Calculations on W2MoSi6 (#21) (+1.5% biaxial strain in the (100) plane, other dimensions held) with DFT-PBEsol yield a strain energy of 10.34 meV/atom and a ⟨σ∥⟩ (tension positive) of 8.123 GPa.
Calculations on Cu2InAlO4 (#10) (+1.5% uniaxial strain along [010]) with DFT-PBEsol yield a strain energy of 1.250 meV/atom and a tension-positive uniaxial stress of 2.483 GPa.
Calculations on PbSi2 (C2/m) (+1.6% biaxial strain in the (001) plane) with PET-OMat-S (machine-learned potential) yield a strain energy of 4.119 meV/atom and a ⟨σ∥⟩ (tension positive) of 1.540 GPa.
With PET-OMat-S (machine-learned potential), we obtain for zinc-blende AlP (+2% biaxial strain in the (001) plane, other dimensions held) a strain energy of 9.315 meV/atom and a ⟨σ∥⟩ (tension positive) of 3.438 GPa.
With PET-OMAD-S (machine-learned potential), we obtain for Y2ScInN4 (Cm) (+2% biaxial strain in the (001) plane, other dimensions held) a strain energy of 12.61 meV/atom and a ⟨σ∥⟩ (tension positive) of 7.352 GPa.
With optB88-vdW, we obtain for ScInN2 (#123) (+1.5% uniaxial strain along [001]) a strain energy of 1.738 meV/atom and a tension-positive uniaxial stress of 2.987 GPa.
With PET-OMat-S+D3(BJ) (machine-learned potential), we obtain for beta-Sn3N4 (P63/m) (-2% biaxial strain in the (11-20) plane) a strain energy of 6.673 meV/atom and a ⟨σ∥⟩ (tension positive) of -3.107 GPa.
Calculations on MnFe2CoNi8 (P4/mmm) (-1.5% uniaxial strain along [001]) with PET-OMat-S (machine-learned potential) yield a strain energy of 1.194 meV/atom and a tension-positive uniaxial stress of -2.246 GPa.
With DFT (LDA), we obtain for rock-salt PbS (+2.25% biaxial strain in the (001) plane) a strain energy of 12.71 meV/atom and a ⟨σ∥⟩ (tension positive) of 3.423 GPa.
With PET-OMAD-S (machine-learned potential), we obtain for NbTi3Si2Ge2 (Pmmm) (+2% uniaxial strain along [001], other dimensions held) a strain energy of 4.571 meV/atom and a tension-positive uniaxial stress of 4.740 GPa.
Calculations on Na2FeO3 (#36) (+1% biaxial strain in the (001) plane, other dimensions held) with SevenNet-0 (machine-learned potential) yield a strain energy of 0.999 meV/atom and a ⟨σ∥⟩ (tension positive) of 1.066 GPa.
With DFT (r2SCAN), we obtain for a 2D form of PbSnO2 (+1.5% uniaxial strain along a shortest lattice vector, other dimensions held) a strain energy of 0.791 meV/atom and a uniaxial membrane stress (negative in compression) of 0.565 N/m.
Calculations on AgInSe2 (R-3m) (+2.4% uniaxial strain along [1-100], other dimensions held) with PET-OMat-S (machine-learned potential) yield a strain energy of 3.820 meV/atom and a tension-positive uniaxial stress of 2.169 GPa.
Calculations on a 2D form of BiSbSeTe2 (+1.5% uniaxial strain along a shortest lattice vector) with PET-OMat-S (machine-learned potential) yield a strain energy of 1.142 meV/atom and a uniaxial membrane stress (negative in compression) of 0.735 N/m.
With SevenNet-0 (machine-learned potential), we obtain for Ni3Fe (#166) (+2% biaxial strain in the (0001) plane, other dimensions held) a strain energy of 7.583 meV/atom and a ⟨σ∥⟩ (tension positive) of 5.606 GPa.
Calculations on a 2D form of SnPt2Se6 (+2% biaxial strain in its plane) with DFT-PBE yield a strain energy of 8.654 meV/atom and a mean in-plane stress (σxx + σyy)/2 (negative in compression) of 1.601 N/m.
With PET-OMAD-S (machine-learned potential), we obtain for Ca2VN3 (#15) (+2.25% biaxial strain in the (001) plane) a strain energy of 7.783 meV/atom and a ⟨σ∥⟩ (tension positive) of 3.863 GPa.
With PET-MAD-S 1.6+D3(BJ) (machine-learned potential), we obtain for GaAl2As3 (P3m1) (+2.4% biaxial strain in the (0001) plane) a strain energy of 12.23 meV/atom and a ⟨σ∥⟩ (tension positive) of 3.500 GPa.
Calculations on Lu2FeCoC2 (#47) (+1.2% biaxial strain in the (100) plane) with PET-OMat-S (machine-learned potential) yield a strain energy of 4.182 meV/atom and a ⟨σ∥⟩ (tension positive) of 3.799 GPa.
With PET-OMat-S (machine-learned potential), we obtain for Mg14CuCoO16 (#123) (-1.5% biaxial strain in the (001) plane) a strain energy of 3.881 meV/atom and a ⟨σ∥⟩ (tension positive) of -4.388 GPa.
With PET-OMat-S (machine-learned potential), we obtain for Sc4AlGaN6 (#12) (+2.4% biaxial strain in the (001) plane) a strain energy of 17.36 meV/atom and a ⟨σ∥⟩ (tension positive) of 10.32 GPa.
Calculations on Sn2SeTe (#38) (+1.5% biaxial strain in the (001) plane) with rev-vdW-DF2 yield a strain energy of 4.410 meV/atom and a ⟨σ∥⟩ (tension positive) of 1.667 GPa.
Calculations on TlGaSSe (#187) (-1% uniaxial strain along [1-100]) with PET-OMAD-S+D3(BJ) (machine-learned potential) yield a strain energy of 0.446 meV/atom and a tension-positive uniaxial stress of -0.629 GPa.
With DFT-PBEsol, we obtain for ScGaAl2N4 (#111) (+1.6% biaxial strain in the (001) plane, other dimensions held) a strain energy of 6.716 meV/atom and a ⟨σ∥⟩ (tension positive) of 5.801 GPa.